O/TiN(111) (1 ML in bulk-continuation N sites, 1/3 of the O present as OH), C atom (in C5H14AlO; bonded to 3 H and C; one of 2 alike) of reacted AlMe2(OiPr) (turned into C5H14AlO (with H from the slab, on O)), 1.08 nm⁻² coverage / r²SCAN on r²SCAN+rVV10 geometries (remark: an idealized termination; other products may be lower; the hole is probably overscreened in this small cell) / Bader charge of C (with the core hole, counting its charge) -1.14 e / adsorbate's gain of Bader electrons with the core hole (which overstates the charge transfer) 0.39
As in place of one Si atom in the top plane of the Si-terminated C54-TiSi2(111) surface, axes a < b < c / rev-vdW-DF2 (remark: this method missed its lab check on pure metals; the clean surface is partly reconstructed) / substitution energy (As taken from gaseous AsH3 minus 3/2 H2, Si returned to solid Si) -1.44 eV / segregation energy (from the like site 4.4 Å deep, negative if this site is favored) -0.71 eV